intermetallic Ta2WMo8 (C2/m, #12), (100) surface plane, 15.5 Å thin film | DFT-r2SCAN | density of states N(E) averaged over approximately EF ± 0.2 eV: 0.665 states/eV per atom
Zr2TaS5Te (Cm, #8) | HSE06+D3(BJ) | formation energy from the elements: -1.5 eV atom⁻¹
ordered Mg0.5Zn0.5Sc (P4/mmm, #123) | DFT-PBEsol | formation energy from the elements: -0.2 eV atom⁻¹
intermetallic Y8Ti (I4/mmm, #139), (100) surface plane, 10.4 Å thin film | DFT-HSE06 | theoretical VBM–CBM gap: 0.0 eV
intermetallic YbFe2 (P63/mmc, #194), (10-10) surface plane, 4.3 Å thin film | DFT-PBEsol (remark: doubtful) | surface energy γ: 1.3 J m-2
RbCl2 (rubidium chloride) (I4/mmm, #139), (100) surface plane, 9.0 Å thin film | DFT-r2SCAN | surface energy γ: 0.3 J m-2
PtTeSe4 (C2/m, #12), free-standing 2D crystal, 3L | rVV10 | cleavage energy Ecl: 0.5 J m-2
In2Ti2O7 (indium titanium oxide) (C2/m, #12), (110) surface plane, 15.6 Å thin film | DFT-r2SCAN | electron affinity (EA): 4.0 eV
Sb8Se3 (C2/m, #12) | rVV10 | density of states N(E) averaged over approximately EF ± 0.4 eV: 0.180 states/eV per atom
Zr2TiAu (P4/mmm) | PET-OMAD-S (machine-learned potential) | modulus of rigidity (Hill average): 38.18 GPa | isotropic Young's modulus in the Voigt–Reuss–Hill (VRH) scheme: 102.7 GPa | C11: 158.7 GPa | C12: 68.93 GPa | C13: 99.78 GPa | C33: 145.8 GPa
ordered PbSe0.5Te0.5 (I41/amd, #141), (110) surface plane, 8.9 Å thin film | DFT-r2SCAN | valence band maximum below the vacuum level: 4.9 eV
La3YSc2O9 (lanthanum yttrium scandium oxide) (Cm, #8), N dopant on an O site (site 3 of 9), 1/27 substitution | DFT-HSE06 | theoretical E_gap (HOMO-LUMO): 2.489 eV | total spin magnetic moment of the cell: 1 μ_B | max. atomic spin moment ms: 0.721 μ_B
Ga2Se2S3 (Cm, #8) | DFT-HSE06 | theoretical VBM–CBM gap: 2.9 eV
intermetallic Ta3Au2 (I4/mmm, #139), (001) surface plane, 7.6 Å thin film | DFT-PBEsol | work function: 4.9 eV
intermetallic BaRhIrSn2 (P4/nmm, #129), (100) surface plane, 6.9 Å thin film | DFT-r2SCAN | surface energy γ: 0.9 J m-2
Mg2InSbN4 (Pmn21, #31), As dopant on a Sb site, 1/4 substitution | DFT-r2SCAN | length of lattice vector a: 6.775 Å | unit-cell edge length b: 5.906 Å | cell parameter along the c axis: 5.451 Å | mean distance between the dopant and its 4 nearest neighbours: 1.822 Å | volume change per atom: -2.088 %
Ba3Mg2As4 (barium magnesium arsenide) (C2/m, #12), (010) surface plane, 9.1 Å thin film | DFT-PBEsol | valence band maximum below the vacuum level: 3.0 eV
intermetallic RhCo, film with its surfaces parallel to the (110) planes, ~9 Å thick ({100} of the parent cubic lattice), outermost Co replaced by Al | HISS | density of states N(E) averaged over approximately EF ± 0.2 eV: 0.346 states/eV per atom | electron spin polarization in an energy window around EF: -29.37 % | max. atomic spin moment ms: 2.445 μ_B
intermetallic BaCaZn, film with its surfaces parallel to the (100) planes, about 14 Å thick, orientation given in the ordered crystal's axes, with magnesium in place of the outermost calcium | vdW-DF3-opt2 | density of states N(E) averaged over approximately EF ± 0.2 eV: 1.003 states/eV per atom
Hf2Pt2S3Se5 (P3m1, #156), neutral O at an interstitial site, calculated in a cell of 48 atoms | HSE06+D3(BJ) | theoretical largest gap near EF: 0.909 eV | theoretical E_gap (HOMO-LUMO): 0.909 eV
intermetallic Ta5W6Mo (Immm, #71), (001) surface plane, 13.5 Å thin film | DFT-r2SCAN | surface energy γ: 3.1 J m-2
IrB2 (iridium boride) (Pmmn, #59) | DFT-PBEsol | theoretical VBM–CBM gap: 0.0 eV
Li2HgSiSe4 (I-42m, #121), (100) surface plane, 14.3 Å thin film | r²SCAN+rVV10 | electron affinity (EA): 4.2 eV
CsVP2S7 (C2, #5), neutral S monovacancy (site 2 of 4), pure-element reservoirs, 33-atom supercell | PET-OMat-S (machine-learned potential) | E_f: 1.0 eV
Ca2Cu2AsSb (P-6m2), neutral Cu vacancy (next to 3 As), 24-atom cell | DFT-PBEsol | density of states N(E) averaged over approximately EF ± 0.4 eV: 0.160 states/eV per atom
FeCo2S4 (iron cobalt sulfide) (I41/amd, #141), neutral Co monovacancy, calculated in a cell of 28 atoms | DFT-r2SCAN | density of states N(E) averaged over approximately EF ± 0.4 eV: 0.664 states/eV per atom
alpha′-Ag3In (Pm-3m, #221), (311) surface plane, 3.7 Å thin film | PET-OMat-S (machine-learned potential) | surface energy γ: 0.7 J m-2
MgLa2Pt3Zn4 (C222), Al substituting for Zn (site 1 of 3), 1 in 12 | DFT-r2SCAN | substitution energy E_sub: -0.5 eV
intermetallic SrAu2Ga2 (Cmme, #67), Ge dopant on a Ga site (5-fold site), 1/12 substitution | DFT-r2SCAN | substitution energy E_sub: 0.2 eV
intermetallic Co2Cu5 (I4/mmm, #139) | MACE-MPA-0 (machine-learned potential) | modulus of rigidity (Hill average): 58.59 GPa | isotropic Young's modulus in the Voigt–Reuss–Hill (VRH) scheme: 154.4 GPa | C11: 236.3 GPa | C12: 59.05 GPa | C13: 119.5 GPa | C33: 202.7 GPa
Sr3Cu2Ge3 (strontium copper germanide) (Cmcm, #63) | DFT-PBEsol | density of states N(E) averaged over approximately EF ± 0.4 eV: 0.505 states/eV per atom | modulus of rigidity (Hill average): 25.68 GPa | isotropic Young's modulus in the Voigt–Reuss–Hill (VRH) scheme: 65.42 GPa | polycrystalline Poisson's ratio ν (Hill average): 0.274 | polycrystalline longitudinal sound velocity: 3.943 km/s | vt (polycrystal): 2.201 km/s
CsClF2 (Pnnm, #58), (010) surface plane, 7.6 Å thin film | DFT-HSE06 | theoretical VBM–CBM gap: 6.0 eV